DFT results

Compound; Symmetry; Case; Theory; Remark; Energy relative to the Pm order with 33% unlike pairs [meV/atom]
Ge4SSeTe2; Pm; Pm order with 17% unlike pairs; DFT (LDA); doubtful: it includes the strain energy of another functional's geometry; 1.477